First-principles data

Calculations on hexagonal MgB₂ with DFT (PBE) yield an electronic DOS in a window of about ±0.2 eV centered on the Fermi energy of 0.233 states/eV per atom and a ⟨vF⟩ of 8.344 10⁵ m/s.
With DFT (PBEsol), we obtain for antifluorite Ir₂P an electronic DOS in a window of about ±0.2 eV centered on the Fermi energy of 0.297 states/eV per atom, a ⟨vF⟩ of 9.979 10⁵ m/s, a Hill-averaged shear modulus GH of 103.1 GPa, an E_Hill of 278.2 GPa, a stiffness matrix element C11 of 637.5 GPa and a stiffness matrix element C12 of 141.4 GPa.
With optB88-vdW, we obtain for ZrWSi₂ in P-6m2, hexagonal an electronic DOS in a window of about ±0.2 eV centered on the Fermi energy of 0.776 states/eV per atom and a ⟨vF⟩ of 4.004 10⁵ m/s.
With DFT (PBEsol), we obtain for AuCuIn in F-43m, cubic an electronic DOS in a window of about ±0.2 eV centered on the Fermi energy of 0.395 states/eV per atom, a ⟨vF⟩ of 10.96 10⁵ m/s, a stiffness matrix element C11 of 96.02 GPa, a stiffness matrix element C12 of 100.3 GPa, a stiffness matrix element C44 of -1.74 GPa and a free-carrier plasma energy averaged over all directions of 8.236 eV.